Computed values

crystal & space group & case & method & remark & result \\
\hline
gas-phase dissociation SiHMe(OEt)⁻ → SiMe(OEt) + H⁻ & - & - & ωB97M-V//ωB97X-D3(BJ) & not checked against measurements & dissociation energy at 0 K 2.51 eV \\
the reaction Ru(Cp)* → Ru(cyclo[CCHCHCHCH])* + H* on Ru(0001) precovered with 3.9 CN per nm² & - & 1.02 nm² cell & harmonic transition-state theory on RPBE//rev-vdW-DF2 & - & log10 of the forward rate constant in s⁻¹ (200 °C) -0.7; log10 of the forward rate constant in s⁻¹ (300 °C) 1.7; log10 of the forward rate constant in s⁻¹ (400 °C) 3.4; log10 of the backward rate constant in s⁻¹ (300 °C, per site at unit coverages) 6.9 \\
substitutional F at the O site in an amorphous Al$_{2}$O$_{3}$ stack between TaN(001) electrodes with 4.8 extra O/nm² & - & 2.1 Å from the outermost atomic plane of the electrode at interface 1, coordinated by 2 Al and 1 Ta, 8.0×10¹³ cm⁻² & DFT-HSE06 & one site in one model & number of Bader electrons that the electrode gains from the defect 0.43; Bader charge of the F atom -0.89 e \\
SiH2Br2 adsorbed on Si-terminated hexagonal MoSi2(10-11) & - & - & rev-vdW-DF2 & - & Br-Si bond length within the adsorbate 2.23 Å; Si-H bond length within the adsorbate 1.48 Å \\
gaseous MgF(NH2)⁻ & - & doublet, anion of: amidofluoromagnesium & ωB97X-D3(BJ) & - & zero-point energy 0.680 eV; lowest harmonic wavenumber 142 cm-1; highest harmonic wavenumber 3633 cm-1 \\
isolated neutral S–Mo atom pair & - & lowest-energy state found, separate α and β spatial orbitals & scalar-relativistic CCSD(T) & unlike r2SCAN's & net number of unpaired spins (1.4 Å apart) 2; net number of unpaired spins (1.5 Å apart) 2; net number of unpaired spins (1.6 Å apart) 2 \\
amorphous oxide with a metal composition of In:Ga:Zn = 1:2:1 & - & In atom (neighbours O at 2.12, 2.15, 2.21, 2.22, 2.27 and 2.27 Å; nearest metal Ga at 2.99 Å; 4.83 Å from the defect) at an O vacancy (charge +1; the missing O was bonded to 2 Ga and 1 Zn; nearest metals Ga at 1.6 Å, Zn at 2.6 Å, Ga at 2.7 Å, Ga at 2.9 Å and Ga at 3.1 Å) & LAK on r²SCAN geometries & not checked against measurements; a learned potential made the glass; the isotropic part lacks core polarization; this form is never the stable one in HSE06 & isotropic ¹¹⁵In hyperfine coupling 62.3 MHz; principal ¹¹⁵In hyperfine value (smallest in size) 60.0 MHz; principal ¹¹⁵In hyperfine value (middle in size) 60.3 MHz; principal ¹¹⁵In hyperfine value (largest in size) 66.5 MHz \\
Sigma-3 (552)/(112)[1$\bar{1}$0] asymmetric tilt grain boundary in face-centered cubic Al & - & - & DFT-r2SCAN & not checked against measurements & work of separation 1.92 J/m² \\
am-InGaZnO$_{4}$ & - & Zn atom (bonded to 4 O; to 5 O without the defect; 2.29 Å from the defect) at an O vacancy holding one H (charge +1; as H on metal; the missing O was bonded to 1 In, 1 Ga and 2 Zn; nearest metals Zn at 2.1 Å, Ga at 2.1 Å, In at 2.1 Å, Zn at 2.3 Å and Zn at 3.3 Å) & DFT-r2SCAN & not checked against measurements; a learned potential made the glass; without the cell's charged background, about 0.2 eV higher per unit of positive charge; with the core hole its sign may differ & initial-state Zn 1s binding-energy shift (relative to its element's mean in the defect-free film) -0.21 eV; initial-state Zn 1s binding-energy shift (relative to the same atom without the defect) 0.21 eV \\
a-Ta$_{2}$O$_{5}$ (4.7 OH/nm²) & - & inhibitor layer of bis(dimethylamino)dimethylsilane (bound by SiMe2(NMe2)2 + H* → SiC4H12N* + C2H7N), A = 1.27 nm² per cell & rev-vdW-DF2//r²SCAN+rVV10 & r2SCAN+rVV10 missed its lab check on layers' densities and losses; one patch of a glass that a learned potential made; the slab has a lower form & reaction energy per added molecule (from 0 to 0.8 per nm²) -1.59 eV; reaction energy per added molecule (from 0.8 to 1.6 per nm²) -1.40 eV; reaction energy per added molecule (from 1.6 to 2.4 per nm²) -0.87 eV; reaction energy per added molecule (from 2.4 to 3.1 per nm²) -0.65 eV; reaction energy per added molecule (from 3.1 to 3.9 per nm²) 0.81 eV \\
aqueous conversion of [Cu(C2H4NO2)(OH)(H2O)2] (square pyramidal, doublet, ligand bound by 1 amine N and 1 carboxyl O) to [Cu(C2H4NO2)(OH)(H2O)] (square planar, doublet, ligand bound by 1 amine N and 1 carboxyl O) & - & balanced by liquid water; ligand, in any protonation state: glycinate & LC-ωPBE-D3(BJ)/SMD//B3LYP-D4 with no outer waters & not checked against measurements & standard Gibbs energy change at 25 °C -5.1 kJ/mol \\
Ta ad-cluster of 5 atoms on Mo(110) & - & lowest-energy structure found, unreacted with the surface & r²SCAN+rVV10 & this method missed its lab check & binding energy per atom against isolated adatoms (positive if bound) 0.64 eV; energy to detach one atom as an isolated adatom 0.61 eV; energy per atom relative to the bulk metal 0.59 eV; binding energy per atom against free atoms (positive if bound) 7.72 eV; energy to split into adsorbed clusters of 3 and 2 atoms 1.13 eV \\
dissociative electron attachment to gas-phase BCl(AsH$_{3}$) giving B(AsH$_{3}$)⁻ (a weakly bound complex of fragments) + Cl & - & - & PBE0-D3(BJ)//ωB97X-D3(BJ) & not checked against measurements; the neutral has a lower form & thermochemical threshold energy at 0 K 3.93 eV \\
Ca$_{2}$MgPt$_{2}$ & #71 & (010) surface orientation, [100] transport direction, no grain boundaries, purely diffuse surface scattering & r²SCAN + a Boltzmann size-effect model & not checked against measurements; its bulk resistivity comes from a calculation that missed its lab check & thin-film resistivity at 295 K (5 nm thick) 20.8 μΩ cm; thin-film resistivity at 295 K (10 nm thick) 14.6 μΩ cm; thin-film resistivity at 295 K (20 nm thick) 11.3 μΩ cm \\
a-HfO$_{2}$ (6.7 OH/nm²) & - & MoCl5 adsorbed on a full inhibitor layer of butanethiol (bound by BuSH + OH* → C4H9S* + H2O; 3.3 per nm²), A = 1.19 nm² per cell & transition-state theory on r²SCAN+rVV10 & not checked against measurements; one patch of a glass that a learned potential made; with estimated vibrations & Arrhenius activation energy of molecular desorption (400 °C) 1.57 eV; log10 of the prefactor of molecular desorption in s⁻¹ (400 °C) 19.1; log10 of the rate constant of molecular desorption in s⁻¹ (250 °C) 3.9; log10 of the rate constant of molecular desorption in s⁻¹ (400 °C) 7.3; log10 of the rate constant of molecular desorption in s⁻¹ (550 °C) 9.4 \\
the reaction 2 Ru(acac)2(CO)2(g) + 9 SiH2Cl2(g) → Ru2Si3(s) + 6 SiCl2(g) + 6 C2H2(g) + 12 CO(g) + 14 H2(g) + 6 HCl(g) & - & acac: acetylacetonate & optB88-vdW//rev-vdW-DF2 & this method missed its lab check, putting depositions too far uphill & electronic reaction energy 40.78 eV; reaction free energy with each gas at 1 bar (200 °C) 14.58 eV; reaction free energy with each gas at 1 bar (300 °C) 9.90 eV; reaction free energy with each gas at 1 bar (400 °C) 5.21 eV \\